[N12] LiSnBr3 (P-1), selenium substitutional on bromine (Se_Br) (next to 1 Li), substituted fraction x = 1/18: total magnetization of the cell = 1.002 Bohr magnetons, largest local magnetic moment (spin contribution) = 0.240 Bohr magnetons